Simulation summary

r²SCAN predicts that a hydrogen–hydrogen defect pair (H_i–H_i) in alpha-SnO (P4/nmm, no. 129) (charge +2, C1 symmetry, local vibrational mode: the 5th highest of 6, a bend or wag of H across its bond to O) (remark: the structure may be metastable in r2SCAN) has a change in harmonic vibrational wavenumber upon substituting deuterium for both hydrogen atoms in the defect of -217.6 1/cm, a harmonic frequency ratio r = ω(H,H)/ω(D,D) for the doubly deuterated defect of 1.353 and a Δω_harm (¹⁶O → ¹⁸O at an O site 0.99 Å from the defect H) of -2.3 1/cm.

r²SCAN predicts that a vacancy–hydrogen defect pair (Vac_Al–H_i) in θ-Al2O3 (charge -2, Cs symmetry, local vibrational mode: the only one, mainly a stretch of O-H) has a deuterium isotopic shift Δν in the harmonic approximation (D substituted for the defect H) of -1002.3 1/cm, a harmonic isotopic frequency ratio ω_H/ωD (D substituted for the H atom of the defect) of 1.374 and a Δω_harm (¹⁶O → ¹⁸O at an O site 0.97 Å from the defect H) of -11.7 1/cm.

r²SCAN gives a boron–tin defect pair (B_Ga–Sn_Ga) in alpha-GaN (charge +1, C1 symmetry, local vibrational mode: the highest of 7) (remark: may lie within the host's longitudinal optical band) a Δω_harm (¹¹B→¹⁰B at defect B) of 18.8 1/cm.

r²SCAN gives a nitrogen–niobium defect pair (N_S–Nb_W) in 2H-WS2 (2H polytype, at the measured lattice, charge 0, Cs symmetry, local vibrational mode: the 4th highest of 5, mostly of atoms other than the defect's N, in a phonon gap) (remark: its lab check passed, but had no case like this) a harmonic wavenumber shift Δν for ¹⁵N-for-¹⁴N substitution at the defect's nitrogen atom of -0.2 1/cm.

r²SCAN predicts that a nitrogen–nitrogen defect pair (N_C–N_i) in 4H-SiC (4H polytype, charge +1, Cs symmetry, local vibrational mode: the 2nd highest of 5) has a harmonic wavenumber shift Δν for double ¹⁵N-for-¹⁴N substitution of the defect's two nitrogen atoms of -27.2 1/cm and a Δω_harm (²⁸Si→³⁰Si, one Si at 1.67 Å from defect N) of -5.2 1/cm.

r²SCAN gives a silicon–vacancy defect pair (Si_In–Vac_In) in bixbyite In2O3 (charge -2, C1 symmetry, local vibrational mode: the 2nd highest of 4) (remark: its lab check passed, but had no case like this) a Δω_harm (²⁸Si→³⁰Si at defect Si) of -4.0 1/cm.

r²SCAN predicts that Al on La's site next to Si on La's site in hexagonal La2O3 (P-3m1) (charge -1, C1 symmetry, local vibrational mode: the 2nd highest of 7, mainly a stretch of O-Si) (remark: its lab check passed, but had no case like this; the structure may be metastable in r2SCAN) has a Δω_harm (²⁸Si→³⁰Si at defect Si) of -7.8 1/cm.